First-principles data

Ru(10-10) slab, initially bare, with N surface coverage of 13.1 atoms per square nanometre, 0.92 nm^2 surface supercell; r²SCAN+rVV10 (remark: a rebuilt layer, which a real surface needn't reach; from a provisional projection; r2SCAN+rVV10's magnetism here may be an artefact); N-Ru ICOHP (avg.), added N attached to 3 Ru: -5.24 eV; mean BO(N–Ru) by ICOBI, added N bonded to 3 Ru: 0.79